According to MS-PBEl, an As atom occupying an O lattice site (2-fold site) in VInO4-V (1 in every 16 substituted) (remark: doubtful: it includes the strain energy of another functional's geometry) has a substitution energy E_sub of 3.7 eV.